Computed values

[r2SCAN-D4//PBE0-D3(BJ)] gas-phase reaction cyclo[C(CH2CH3)CH2CH2CHCHCH] → cyclo[C(CH2CH3)CH2CHCHCHCH] + H (remark: not checked against measurements): reaction enthalpy at 298 K = 285.3 kJ/mol
[r2SCAN+rVV10] bare (110)-oriented molybdenum surface, Cl atom (in BCl2; bonded to B, and to 2 Mo of the surface) of the adsorbed product of the step BCl3 → BCl2* + Cl*, adsorbed at an areal density of 0.89/nm² (remark: the product may have lower forms): Cl-B bond distance = 1.92 angstrom, shortest Cl(adsorbate)–Mo(surface) bond length = 2.58 angstrom, d_max(Cl–Mo) to the surface = 2.69 angstrom, vertical distance above the highest heavy atom of the adsorbate-free surface = 2.3 angstrom
[PBEsol] polar orthorhombic (Pca21) Hf0.5Zr0.5O2 with Sn on 6.25% of the cation sites and uncompensated vacancies on 3.12% of the O sites, stress-free, one quasi-random Hf15Zr15Sn2O62 cell, uniform polarization reversal with the polar and spacer layers swapping roles (remark: not checked against measurements): barrier height for polarization switching = 64.1 meV per formula unit, ΔE(reversed − initial), same dopant site occupancy = 42.0 meV per formula unit, Ps = ΔP/2 along the c axis = 49.2 μC cm⁻²
[optB88-vdW//rev-vdW-DF2] reaction Co(acac)3(g) + SiH3CH3(g) → CoSi(s) + 13/5 CH2CCHCCH(g) + 3 CO2(g) + 83/10 H2(g), acac: acetylacetonate (remark: this method missed its lab check, putting depositions too far uphill): electronic reaction energy ΔEr = 12.92 eV, ΔG at 200 °C with each gas at 1 bar = 2.92 eV, ΔG at 300 °C with each gas at 1 bar = 1.22 eV, ΔG at 400 °C with each gas at 1 bar = -0.49 eV
[RPBE//rev-vdW-DF2] reaction Al(CH3CH(CH2)CH3)(CH2CHCH2)* → Al(CH3CH(CH2)CH3)* + CH2CHCH2* on Al/Co-terminated CoAl(110): ETS − EIS, with the adsorbed reactant as initial state = 0.19 eV
[PBEsol on r2SCAN geometries] (111) ISF in zb-Ga0.75Al0.25P (random alloy), unsegregated (remark: the same calculation in r2SCAN missed its lab check): fault energy per unit area = 30.9 mJ/m²
[ωB97M-V//ωB97X-D3(BJ)] gas-phase dissociation ZrMe2 → ZrMe + CH3 (remark: not checked against measurements; a ground state's spin is unsure): 0 K bond dissociation energy = 2.92 eV
[ωB97X-D3(BJ)] gaseous SbH2Cl, name: chlorodihydridoantimony: Sb Hirshfeld charge = 0.30 e, Hirshfeld charge per H atom = -0.05 e, Cl Hirshfeld charge = -0.20 e
[r2SCAN+rVV10//rev-vdW-DF2] the reaction HCl* → Cl* + H* on Ru(0001) (remark: not checked against measurements): energy change of the surface reaction, each species adsorbed on its own = -2.18 eV
[r2SCAN] low-density amorphous InGaZnO4 (5.24 g/cm³), Ga atom (neighbours O at 1.85, 1.85, 1.86 and 1.93 Å; nearest metal Ga at 3.02 Å; 2.45 Å from the defect) at interstitial H (charge +1; as a hydroxyl; nearest metals Ga at 2.5 Å, Zn at 2.7 Å, In at 2.9 Å, Ga at 3.0 Å and In at 3.0 Å) (remark: such values missed their lab check; a learned potential made the glass): C_Q(⁷¹Ga) = 20.6 MHz, asymmetry parameter of the nuclear quadrupole interaction = 0.45
[rev-vdW-DF2] otherwise hydrogen-terminated Si(110) surface, band of the Si-H stretch of SiH bonded to Ge and two Si (one mode per cell) at the reacting site after the step SiH2Cl* → SiH* + HCl(g) (at two bonded surface atoms (Ge-SiH2Cl and Ge-H)), A_cell = 1.3 nm² (remark: the product may have lower forms): avg. bond length (stretching bonds) = 1.509 angstrom
[CCSD(T)//ωB97X-D3(BJ)] gas-phase dissociative electron attachment e⁻ + CH2NMe2 → NMe2 + CH2⁻, parent molecule: dimethylaminomethyl radical (remark: not checked against measurements): thermochemical threshold at 0 K = 3.45 eV
[DD-PBE0 on r2SCAN+rVV10 geometries] anatase cell of 12 TiO2 units with 4 of its Ti sites occupied by Ta and 1 left vacant, lowest-energy config. found, stress σ = 0, s.g. P1 (remark: not checked against measurements): calculated electronic band gap = 3.92 eV
[RPBE + transition-state theory with r2SCAN vibrations] VSi2 (space group P6222, hexagonal), 0.2 at.% Si-rich (remark: the same calculation in r2SCAN missed its lab check on diffusion in compounds; leaves out a mechanism that could be faster; a lower path may exist): Arrhenius activation energy of the basal-plane mass-transport diffusion coefficient of complete formula units (not a tracer coefficient) at 300 °C = 4.30 eV, base-10 logarithm of the in-plane (basal) formula-unit diffusion coefficient for net, non-tracer transport, in cm²/s, at 100 °C = -61.0, base-10 logarithm of the in-plane (basal) formula-unit diffusion coefficient for net, non-tracer transport, in cm²/s, at 300 °C = -40.9, base-10 logarithm of the in-plane (basal) formula-unit diffusion coefficient for net, non-tracer transport, in cm²/s, at 400 °C = -35.2
[r2SCAN+rVV10] wurtzite Al0.67Sc0.33N with 2.08% Ca on the cation sublattice and 2.08% O on the anion sublattice, zero stress, single Al31Sc16CaN47O SQS, monodomain state (remark: not checked against measurements): piezoelectric modulus e33 = 2.70 C m⁻², piezoelectric modulus e31 = -0.75 C m⁻², piezoelectric modulus e15 = -0.25 C m⁻², effective piezoelectric stress coefficient e31,f of a clamped film = -2.61 C m⁻²
[HSE06 on r2SCAN+rVV10 geometries] Sc-doped, O-deficient tetragonal HfO2 (P42/nmc) with Sc on 6.25% of cation sites and compensating vacancies on 1.56% of O sites, in-plane lattice fixed to the polar phase's (001) plane at -1% biaxial strain, most stable orientation of this phase, one Hf30Sc2O63 special quasirandom structure (remark: not checked against measurements): calculated electronic band gap (counting any defect levels) = 5.77 eV